First-principles data

crystal  case  theory  r_min(Co–O), charge state q = +4 [Å]  r_min(Co–O), charge state q = +2 [Å]  r_min(Co–O), charge state q = +1 [Å]
ceria (CeO2)  cobalt in an interstitial position (Co_i)  r2SCAN meta-GGA  1.87  2.24  2.10